DFT results

When CrMnP2S6 (C2) (+0.5% equibiaxial strain in (001)) is calculated with rev-vdW-DF2, the lattice constant a is 5.926 angstrom, the b-axis lattice constant is 10.27 angstrom, the c is 6.547 angstrom, the crystal density is 3.157 g/cm³, the mean nearest-neighbor separation is 2.155 angstrom and the shortest center-to-vertex distance in the P coordination polyhedron is 2.073 angstrom. When ZrNbCN (P4/mmm) (-0.5% biaxial strain in the (001) plane) is calculated with r²SCAN+rVV10, the mean density of states in a window of roughly ±0.2 eV centred on EF is 0.342 states/eV per atom and the mean carrier speed at the Fermi energy is 8.298 10⁵ m/s.